We ran DFT-r2SCAN on the Y-Pd-Pt compound Y4Pd3Pt [Pm] and found that its unscreened plasma energy of free electrons is 3.69 eV, its least unscreened plasma energy over polarisations is 3.05 eV, its lowest plasmon is 11.37 eV, its plasmonic quality −ε1/ε2 at 633 nm is 0.13, its sunlight absorbed by an opaque piece is 44 % and its daylight through a 10 nm film is 33 %.
When manganese tantalum oxide (MnTaO4) [P-1] is calculated with r2SCAN+U, the mean Bader basin volume (Mn) is 8.0 Å³, the mean Bader basin volume (Ta) is 9.1 Å³ and the mean Bader basin volume (O) is 12.3 Å³.
When the Zr-Ru-Rh-Ga compound Zr3Ru2RhGa3 [P-62m] is calculated with DFT-r2SCAN (remark: metallic, and in good metals electrons carry most of the heat), the bulk over shear modulus is 3.14, the longitudinal sound speed is 5.21 km/s, the transverse sound speed is 2.46 km/s, the mean sound speed is 2.77 km/s, the Debye temperature is 322 K and the minimum lattice thermal conductivity is 0.86 W/(m K).
When niobium boride (Nb2B3) [Cmcm] is calculated with DFT-r2SCAN, the permittivity at 633 nm (ε1) is -2.9 and the permittivity at 633 nm (ε2) is 19.
We ran DFT-r2SCAN on the Sc-Rh-Pt compound Sc4Rh2Pt3 [C2/m] and found that its nearest neighbours (Sc–Pt) is 2.66 Å and its nearest neighbours (Sc–Rh) is 2.69 Å.
We ran DFT-r2SCAN on Co5Al2GeB2 [P4/mbm] and found that its field gradient Vzz (Al) is 1.42 ×10²¹ V/m², its field gradient's asymmetry (Al) is 0.51, its quadrupole coupling size (Al) is 5.03 MHz, its highest NQR line (Al) is 1.44 MHz, its field gradient Vzz (Ge) is 5.64 ×10²¹ V/m² and its field gradient's asymmetry (Ge) is 0.00.
When Ag2AlBS4 [I-4] is calculated with GW (G0W0 from r2SCAN), the computed band gap is 3.38 eV.
When Cu3MgNi4O12 [Im-3] is calculated with r2SCAN+U, the states at the Fermi level is 0.18 per eV per atom.
We ran DFT-r2SCAN on the Mg-Ag-Al compound Mg12Ag6Al [R-3] and found that its states at the Fermi level per eV per atom of its element (Ag 4d) is 0.024 and its states at the Fermi level per eV per atom of its element (Al 3p) is 0.52.
When scheelite-type CaZnF4 is calculated with DFT-r2SCAN, the distance to the next valence band is 0.00 eV.
We ran DFT-r2SCAN on GaTi4N2S [P-6m2] and found that its quadrupole coupling size (N) is 0.066 MHz, its highest NQR line (N) is 0.050 MHz, its field gradient Vzz (S) is 3.54 ×10²¹ V/m², its field gradient's asymmetry (S) is 0.00, its quadrupole coupling size (S) is 5.94 MHz and its highest NQR line (S) is 2.97 MHz.
When Pa2AsON [P3m1] is calculated with DFT-r2SCAN, the colour CIELAB (L*) is 70, the colour CIELAB (a*) is -10, the colour CIELAB (b*) is 5 and the colour CIELAB (C*) is 11.
When Hf4Ni2SbP [Pm] is calculated with DFT-r2SCAN, the colour CIELAB (L*) is 71, the colour CIELAB (a*) is 3, the colour CIELAB (b*) is 1 and the colour CIELAB (C*) is 3.
When the Mn-Co-Ru compound MnCo2Ru [P4/mmm] is calculated with DFT-r2SCAN, the resistivity times mean free path along worst axis is 12.8 ×10⁻¹⁶ Ω m² and the spin polarisation of current is -56 %.
When strontium gold germanide (SrAu6Ge3) [R3] is calculated with DFT-r2SCAN, the formation energy is -0.19 eV/atom.
When Ra3SeS2 [P-3m1] is calculated with r2SCAN+rVV10, the mean electron effective mass is 0.45 m_e.